Calculations on Ca on Al's site next to Y on Al's site in wurtzite AlN in P63mc (charge +1, spin 1, about Cs symmetry, nucleus: N with 4 Al at 1.85 to 1.90 Å, 2.79 Å from the atom with the most spin, mean of 2 alike) with DD-PBE0 on HSE06 geometries (remark: the sign means little, as η is near 1) yield an e²Qq/h (¹⁴N) of 0.14 MHz.